Calculated properties

formula, space group, theory, remark, result
CuAgIn4Sb2Se4, C222, BEEF-vdW, -, reflectivity R(λ = 589 nm) 33.20 %; refractive index at 589 nm 3.446; extinction coefficient k at 589 nm 0.932; refractive index at 193 nm 1.276; extinction coefficient k at 193 nm 1.888
Hg₃ZnCd₂S₃Se₃, "Cm, #8", DFT-HSE06, "doubtful: the k-mesh, or the interpolation on it, may be too coarse", reflectivity R(λ = 589 nm) 22.83 %; refractive index at 589 nm 2.761; extinction coefficient k at 589 nm 0.408
In3CuAl3Ge2, P-62m, DFT-PBEsol, -, reflectivity R(λ = 589 nm) 82.67 %; refractive index at 589 nm 2.329; extinction coefficient k at 589 nm 6.532; refractive index at 193 nm 0.289; extinction coefficient k at 193 nm 2.146
Ag6SnSO8, I41/amd, DFT-r2SCAN, -, reflectivity R(λ = 589 nm) 18.64 %; refractive index at 589 nm 2.433; extinction coefficient k at 589 nm 0.418; refractive index at 193 nm 1.735; extinction coefficient k at 193 nm 0.636
ZrTiN2H2, P4mm, MS0, -, reflectivity R(λ = 589 nm) 32.09 %; refractive index at 589 nm 3.536; extinction coefficient k at 589 nm 0.504; refractive index at 193 nm 2.606; extinction coefficient k at 193 nm 1.389
SnBa₄S₅, "I4/m, #87", DFT (LDA), doubtful, reflectivity R(λ = 589 nm) 20.30 %; extinction coefficient k at 589 nm 0.031
In₂AgSbSe₂, "I4̄m2, #119", DFT-PBEsol, -, reflectivity R(λ = 589 nm) 34.77 %; refractive index at 589 nm 3.535; extinction coefficient k at 589 nm 1.054; refractive index at 193 nm 1.299; extinction coefficient k at 193 nm 1.914
ScAsO4, P21/c, HSE06+BSE, -, reflectivity R(λ = 589 nm) 13.21 %; refractive index at 589 nm 2.142